DFT results

compound & system & theory & remark & energy relative to the preferred form with site symmetry m [eV] & mean nearest-neighbour distance of tin [Å] & distance from Sn to its closest neighboring atom [Å] & maximum nearest-neighbor (NN) distance d_max of Sn [Å] & displacement of the Sn atom from its ideal lattice site [Å] & total spin moment per impurity [Bohr magnetons] \\
\hline
tin-doped γ-InSe, R3m, with Sn substituting for 2% of the In atoms (3.4×10²⁰ /cm³) & bulk layered crystal, periodic array of neutral dopants, site beside 3 Se and 1 In (in its layer's upper half, along z), at the undoped r2SCAN+rVV10 lattice, a competing form, site symmetry 3m & r2SCAN+rVV10 & not checked against measurements & 0.03 & 2.774 & 2.696 & 3.007 & 0.13 & 0.81 \\